[DFT (PBEsol)] K3Na6As2P (Immm) (remark: doubtful): static dielectric constant κ = 18.8
[DFT (r2SCAN)] KAlSe2 (C2, No. 5): static dielectric constant κ = 7.5